DFT results

Ta5Nb3 (Im-3m, no. 229) by PET-OMat-S (machine-learned potential) -> longitudinal sound velocity v_l (polycrystalline) 3.956 km s⁻¹, shear sound speed (polycrystalline) 1.329 km s⁻¹, elastic-constant Debye temperature T_D 170.8 K
PdNi6Ag3Sn2 (P-3m1) by r2SCAN -> cell volume per atom 14.0 Å³/atom